Task: estimate the MS0 result for MgBeZn4S6 [P3m1].
Answer: volume 19.3 Å³ per atom